DFT results

wurtzite AlN (P63mc), B-for-Al substitution complexed with a N-site vacancy (B_{Al}–V_{N}), M_tot = 0 μ_B at q = +1, M_tot = 1 μ_B at q = 0; DD-r²SCAN (remark: such values missed their lab check); relaxation energy (charge +1, from the geometry of charge 0): 1.08 eV; Huang Rhys factor (charge +1, from the geometry of charge 0): 13; effective phonon energy (charge +1, along the +1/0 configuration coordinate): 81 meV; relaxation energy (charge 0, from the geometry of charge +1): 0.87 eV; Huang Rhys factor (charge 0, from the geometry of charge +1): 11; effective phonon energy (charge 0, along the +1/0 configuration coordinate): 74 meV
monoclinic HfO2 (P21/c), oxygen divacancy (V_{O}–V_{O}), first O site 4-coordinate by Hf, mean 2.20 Å, second O site 4-coordinate by Hf, mean 2.20 Å, spin-only moments 0 μB (charge 0) and 1 μB (charge -1), charge 0 in a higher-lying local minimum; HSE06 hybrid DFT (remark: such values missed their lab check); relaxation energy (charge 0, from the geometry of charge -1): 0.72 eV; Huang Rhys factor (charge 0, from the geometry of charge -1): 21; effective phonon energy (charge 0, along the 0/-1 configuration coordinate): 25 meV; relaxation energy (charge -1, from the geometry of charge 0): 0.68 eV; Huang Rhys factor (charge -1, from the geometry of charge 0): 20; effective phonon energy (charge -1, along the 0/-1 configuration coordinate): 25 meV
corundum (Al2O3), Ge-for-Al substitution complexed with an O-site vacancy (Ge_{Al}–V_{O}), M_tot = 0 μ_B at q = +1, M_tot = 1 μ_B at q = 0; HSE06 hybrid DFT (remark: such values missed their lab check); relaxation energy (charge +1, from the geometry of charge 0): 1.31 eV; Huang Rhys factor (charge +1, from the geometry of charge 0): 19; effective phonon energy (charge +1, along the +1/0 configuration coordinate): 60 meV; relaxation energy (charge 0, from the geometry of charge +1): 1.36 eV; Huang Rhys factor (charge 0, from the geometry of charge +1): 20; effective phonon energy (charge 0, along the +1/0 configuration coordinate): 59 meV
4H-SiC, native C interstitial complexed with a native C interstitial (C_{i}–C_{i}), M_tot = 1 μ_B at q = +1, M_tot = 0 μ_B at q = 0; HISS (remark: such values missed their lab check); relaxation energy (charge +1, from the geometry of charge 0): 0.52 eV; Huang Rhys factor (charge +1, from the geometry of charge 0): 6.3; effective phonon energy (charge +1, along the +1/0 configuration coordinate): 76 meV; relaxation energy (charge 0, from the geometry of charge +1): 0.59 eV; Huang Rhys factor (charge 0, from the geometry of charge +1): 6.6; effective phonon energy (charge 0, along the +1/0 configuration coordinate): 85 meV
monoclinic InGaZnO4 (P2/m), Sn-for-Ga substitution complexed with a Ga-site vacancy (Sn_{Ga}–V_{Ga}), no cation disorder, net spin moment 1 μB in charge state +1 and 2 μB in charge state 0, charge state +1 being a metastable configuration; HSE06 hybrid DFT (remark: may be a broken-symmetry spin state; one charge is never the lowest (negative U); the spin is unsure; from an extrapolated curve; such values missed their lab check); relaxation energy (charge +1, from the geometry of charge 0): 0.94 eV; Huang Rhys factor (charge +1, from the geometry of charge 0): 30
bixbyite In2O3, Te-for-O substitution (Te_{O}), M_tot = 0 μ_B at q = +4, M_tot = 1 μ_B at q = +3; HISS (remark: it has rearranged away from the named sites; one charge is never the lowest (negative U); from an extrapolated curve; such values missed their lab check); relaxation energy (charge +3, from the geometry of charge +4): 1.30 eV; Huang Rhys factor (charge +3, from the geometry of charge +4): 51
beta-Ga2O3 (C2/m), Sb on Ga's site, on the Ga site with 6 O neighbours at a mean 2.00 Å, net spin 0 μB at charge +2 and 1 μB at charge +1; HISS (remark: one charge is never the lowest (negative U); such values missed their lab check); relaxation energy (charge +2, from the geometry of charge +1): 1.70 eV; Huang Rhys factor (charge +2, from the geometry of charge +1): 29; effective phonon energy (charge +2, along the +2/+1 configuration coordinate): 56 meV; effective phonon energy (charge +1, along the +2/+1 configuration coordinate): 45 meV
wurtzite ZnO, In-for-Zn substitution complexed with an O-site vacancy (In_{Zn}–V_{O}), N↑ − N↓ equivalent to 0 μB at q = +3 and 1 μB at q = +2, higher-lying local minimum at q = +2; HISS (remark: one charge is never the lowest (negative U); the pair isn't bound at some charges; from an extrapolated curve; such values missed their lab check); relaxation energy (charge +2, from the geometry of charge +3): 1.40 eV